At the r2SCAN+U level, LiPuSnCl6 (P-31c) shows a magnetisation of 0.24 T.